First-principles data

formula & space group & system & theory & mean outward shift of the defect site's first shell of neighbours [Å] & largest shift of a host atom [Å] \\
\hline
In$_2$AuBaSi & I4mm & neutral Ba vacancy (V$_{Ba}$), 25-atom cell & r²SCAN & -0.037 & 0.107 \\
AlV$_3$Zr$_2$ & R-3m & neutral vanadium-on-Al antisite, 24-atom cell & r²SCAN & -0.036 & 0.107 \\
Ba4CaF10 & I4/m & neutral Ba vacancy, 30-atom cell & HSE & 0.320 & 0.860 \\
ordered Sc$_2$Hf$_{0.5}$Ti$_{0.5}$O$_5$ & Cm & neutral Sc vacancy (V$_{Sc}$) (site 3 of 4), 48-atom cell & r²SCAN & 0.148 & 0.234 \\
InGa7AsSb7 & R3m & neutral Ga vacancy (site 2 of 7), 48-atom cell & GGA-PBEsol & -0.374 & 0.452 \\
Al$_2$InBAs$_4$ & R3m & neutral B-on-As antisite (B$_{As}$) (next to 3 Al and 1 In), 32-atom cell & r²SCAN & -0.331 & 0.437 \\
Zr2AuZn & P4/mmm & neutral Au-on-Zn antisite, 32-atom cell & r²SCAN & 0.020 & 0.045 \\
BiCu$_3$Ba$_2$O$_6$ & P4/mmm & neutral Cu vacancy (V$_{Cu}$) (10-fold site), 48-atom cell & r²SCAN & 0.350 & 0.350 \\